Computed values

monoclinic Mg2 O9 V4 [C2/c] | r²SCAN | E_f: -2.74 eV per atom